DFT results

With PBEsol ΔSCF on r²SCAN+rVV10 geometries, we obtain for a Si atom (bonded to 2 H and I, and to O of the surface) of intact adsorbed SiH2I2 on bare m-ZrO2(-111) surface (surface coverage 0.75 nm⁻²) (remark: not checked against measurements; partly dissociated, with a bond stretched by over 18%; at best metastable, as a reacted form is lower) a Si 2p3/2 BE shift relative to gas-phase SiH2I2 (Si bonded to 2 H and 2 I) of -1.34 eV.